| compound | space group | system | functional | remark | result |
|---|---|---|---|---|---|
| 4H-SiC | P63mc | interstitial B, 4H polytype, charge +2, spin 1/2, about C3v symmetry, nucleus: Si with 4 C at 1.87 to 2.02 Å, 3.67 Å from the atom with the most spin, mean of 3 alike | hybrid DFT (HSE06) | the isotropic part lacks core polarization | eigenvalue of A(²⁹Si) closest to zero -19.3 MHz; middle principal silicon-29 HFC value by magnitude -19.9 MHz; ²⁹Si A-tensor eigenvalue of greatest magnitude -27.0 MHz |
| Co adatom on freestanding pristine 1H-WSe₂ monolayer, biaxially stretched by 6% | - | - | RPBE on r²SCAN+rVV10 geometries | not checked against measurements; may not be converged; a trap on the path costs more to leave; assumes that the spin changes freely; this method shows no barrier at that structure | ΔE‡ for passage through the sheet, relative to the landing site -0.09 eV |
| low-density amorphous InGaZnO₄ (5.53 g/cm³) | - | Ga atom (bonded to 4 O; 3.21 Å from the defect) at an O vacancy (charge +2; the missing O was bonded to 2 In and 1 Ga; nearest metals In at 2.1 Å, In at 2.5 Å, Ga at 2.6 Å, Ga at 3.2 Å and Zn at 3.6 Å) | LAK on r²SCAN geometries | such values missed their lab check; a learned potential made the glass; includes a lasting rearrangement of the glass | gallium-71 quadrupolar coupling C_Q 21.1 MHz |
| reaction Ti(N(CH3)2)2Cl2* + SiH3* → Ti(N(CH3)2)2Cl* + SiH3Cl* on Si-terminated C54-TiSi2(111) | - | - | rev-vdW-DF2 | this method puts whole depositions too far uphill; a pose with a barely broken bond is lower | reaction energy for separately adsorbed reactants and products 0.85 eV |
| perovskite CaTiO₃:Nb,N (1 Nb_Ti + 1 N_O per 8 f.u.) | - | lowest-energy configuration found, zero stress, space group P1, pseudocubic axes with a ≤ b ≤ c | DFT (LDA) | not checked against measurements; functionals disagree on how polar it is; includes local shifts around the defects | avg. Ti polar shift ∥ a 0.020 Å; mean Ti polar displacement along the b axis 0.017 Å; mean polar off-centring of titanium along the c axis 0.026 Å |
| α-cristobalite SiO₂(101) slab with 4.9 Si-bound CH₃ per nm² of surface | - | O atom (in O2; bonded to O, and to Si of the surface) of reacted O2 (turned into CH3O2 (with CH3 from the slab, on Si)), surface coverage 0.61 nm⁻² | PBEsol ΔSCF on r²SCAN+rVV10 geometries | not checked against measurements; other products may be lower | ΔBE(O 1s) vs. gas-phase H₂O (reference O bonded to 2 H) -1.92 eV |
| the aqueous cleavage of the Si-Ge bond of SiH(GeH3)(OH)-GeH3 (a cluster model of SiGe) by water | - | 3 further explicit waters, in pure water, direct path with no adduct | PBE0-D3(BJ)/SMD//B3LYP-D4 | this method missed its lab check; ωB97M-V's barriers for Ge and SiGe are far above those from measured etch rates | overall free-energy barrier ΔG‡ (25 °C, largest climb from the reactants or any earlier minimum) 81.9 kJ mol⁻¹; log10 of the Eyring rate constant per bond (s⁻¹) in pure water at 25 °C -1.5 |
| C-type Y₂O₃ | - | Oᵢ-Hᵢ complex, charge +1, atom: Y with 7 O at 2.23 to 2.37 Å and 1 H at 2.35 Å, 2.3 Å from the defect | HSE06 ΔSCF on r²SCAN geometries | such values missed their lab check, which had only other elements | yttrium 3d core-electron binding energy minus its value at the same site in the defect-free lattice 0.52 eV; Y 3d core-level shift with respect to the site-averaged pristine bulk value 0.49 eV |
| Sr-substituted polar orthorhombic HfO₂ with Sr on 3.12% of cation sites and 1.56% of the O sites vacant to compensate it | - | (111) thin film under -1% biaxial strain, one quasirandom Hf₃₁SrO₆₃ supercell | DFT (r2SCAN) | not checked against measurements | one third of the trace of the static dielectric tensor at fixed strain 21.1; clamped out-of-plane dielectric constant of the film (static) 22.3; average ion-clamped dielectric constant ε∞ 4.66; static k value along the long a-axis at fixed strain 18.9; constant-strain static dielectric constant, b-axis component 22.2; static k value along the polar c axis at fixed strain 22.1 |
| crystalline SiCl₄ | - | hypothetical molecular crystal, P21/c, primitive cell containing 4 f.u., structure prototype: the Ge analog | rev-vdW-DF2 | this method missed its lab check on differences between like compounds; melting and decomposition are ignored; this functional's sublimation energies depend on the pseudopotentials | log10 of the -100 °C saturation vapor pressure in Pa -0.9; log10 of the -50 °C saturation vapor pressure in Pa 2.3; log10 of the 0 °C saturation vapor pressure in Pa 4.2; log10 of the 25 °C saturation vapor pressure in Pa 5.0; temperature at which the vapour pressure of the solid reaches 1 Torr 221 K |
| reaction Mo(PF3)6* → Mo(PF3)5* + PF3* on Si-terminated tetragonal MoSi2(112) precovered with 15.7 Si per nm² | - | lateral cell area: 1.65 nm² | RPBE//rev-vdW-DF2 | this method puts whole depositions too far uphill; the surface itself rearranges; the layer rearranges into a lower form than its reference; the search may have missed a lower arrangement of the layer; the layer is metastable | reaction energy for separately adsorbed reactants and products 0.34 eV |
| surface step N₂H₄* + F* → NH₂NH* + HF* on the (111) face of rhodium | - | - | optB88-vdW//rev-vdW-DF2 | not checked against measurements | reaction energy for separately adsorbed reactants and products -0.15 eV |
| CO₂* → CO* + O* on the Si-terminated tetragonal WSi₂(112) surface | - | - | harmonic transition-state theory on rev-vdW-DF2 | this method missed its lab check on barriers | log10 of the forward rate coefficient in s⁻¹ at 200 °C 6.7; log10 of the forward rate coefficient in s⁻¹ at 300 °C 8.0; log10 of the forward rate coefficient in s⁻¹ at 400 °C 8.9; reactive sticking coefficient at 300 °C (log10) -0.4 |
| gas-phase dissociation AlEt → Al + C2H5 | - | - | PBE0-D3(BJ)//ωB97X-D3(BJ) | not checked against measurements | BDE at 0 K 2.63 eV |
| monoclinic HfO₂ | - | C_O defect, O site, CN = 3 (Hf), d_avg = 2.08 Å, M = 0 μB (q = +4), 1 μB (q = +3), metastable at q = +3 | HISS | it has rearranged away from the named sites; such values missed their lab check | vertical PL energy, conduction band electron captured by the defect at q = +4 1.76 eV; vertical photoionisation energy for electron release from charge state +3 4.72 eV |
| the gas-phase dissociative electron attachment e⁻ + SnH3(CF3) → SnH2(CF3)⁻ + H | - | - | B2GP-PLYP-D3(BJ)//ωB97X-D3(BJ) | not checked against measurements | 0 K thermochemical limit for the reaction 0.55 eV |
| a-InGaZnO (In:Ga:Zn = 2:1:3) | - | O atom (bonded to 1 In, 1 Ga and 2 Zn; 2.80 Å from the defect) at interstitial H (charge -1; as H on metal; nearest metals Zn at 1.6 Å, Zn at 1.9 Å, Zn at 2.8 Å, Zn at 3.0 Å and In at 3.1 Å) | DFT (r2SCAN) | such values missed their lab check; a learned potential made the glass; the structure isn't a minimum in HSE06; usually not the lowest form at this charge; the sign means little, as η is near 1 | ¹⁷O C_Q 2.71 MHz; EFG tensor asymmetry 0.99 |
| orthorhombic TlAu₃Rb₂ | Pmma | crystal structure from r²SCAN, cell edges a, b, c in order of increasing length | r²SCAN with spin–orbit coupling + Boltzmann transport with a constant relaxation time | the same calculation in r2SCAN missed its lab check on Hall coefficients for a constant mean free path; the mean Hall coefficient's sign depends on the scattering that is assumed; so anisotropic that a polycrystal's value can lie far from the mean | initial slope dρ_H/dB of the ordinary Hall resistivity for B ∥ a at 295 K (negative if electron-like) -152 ×10⁻¹⁰ m³/C; ordinary RH at 295 K (H ∥ b, low-field limit, negative if electron-like) 101 ×10⁻¹⁰ m³/C; initial slope dρ_H/dB of the ordinary Hall resistivity at 295 K for B ∥ c (negative if electron-like) 35.5 ×10⁻¹⁰ m³/C; directionally averaged low-field Hall coefficient R0 at T = 295 K -5.25 ×10⁻¹⁰ m³/C |
| polar o-phase (Pca21) Hf₀.₅Zr₀.₅O₂ (011) film with 8 layers of metal ions and vacuum on both sides | - | 1×2 slab, polar along c, layer-by-layer Hf/Zr ordering, each 75 Å² cell carrying 1 added F⁻ on its positive face and 1 F in place of O on its negative face | r²SCAN on r²SCAN+rVV10 geometries | not checked against measurements; includes the effect of the field from its faces' net charge | surface excess energy per unit area, averaged over the top and bottom surfaces and referenced to the crystal and free HF and H₂O at 0 K 1.289 J m⁻²; energy with respect to the bulk monoclinic (P21/c) phase and isolated HF and H₂O molecules at 0 K 431.5 meV per cation |
| first transition state in the aqueous cleavage of the Sn-O bond of Sn(OH)3-OSi(OH)3 (a cluster model of a silicate of Sn) by HF with H3O⁺ | - | 3 further explicit waters, etchant at 1 mol/L, its parts already together, a path on which the metal first binds the new group; at this point: Sn-F forms | B3LYP-D4/C-PCM | - | Sn(central)–O(leaving) bond length 1.976 Å; abs(ν_imag) 133 cm^-1; bond-forming Sn–F distance 2.670 Å; ∠(forming bond, bond to LG) 83 ° |
| gaseous GaMe2(iBu) | - | name: isobutyldimethylgallium | B2GP-PLYP-D3(BJ)//ωB97X-D3(BJ) | - | first vertical ionization energy 8.94 eV |
| Ba-substituted polar orthorhombic ZrO₂ with Ba on 3.12% of cation sites and 1.56% of the O sites vacant to compensate it | - | (111)-oriented film at -1% biaxial strain, single Zr₃₁BaO₆₃ special quasirandom structure, lowest unconstrained polarization-switching path found for 32 formula units | r²SCAN+rVV10 | - | transition-state volume per cation 34.08 Å³; calculated bandgap (at the transition state) 4.2 eV |
| a-Al₂O₃ (7.2 OH/nm²) | - | inhibitor layer of butanal (bound by butanal → C4H8O*), slab cell with a surface area of 1.11 nm² | r²SCAN+rVV10 | this method missed its lab check on layers' densities and losses; one patch of a glass that a learned potential made; the slab has a lower form; this layer may not form | coverage at saturation, defined by site exhaustion or by further molecules gaining over 0.5 eV less than the first 4.5 molecules per nm² |
| the transition state of the gas-phase silylation GaF3 + Si2H6 → Ga(SiH3)F2 + SiH3F | - | singlet path | ωB97X-D3(BJ) | - | r(Si–F) for the bond being formed 1.86 Å; BO_Mayer(Si–F) of the forming bond 0.55 |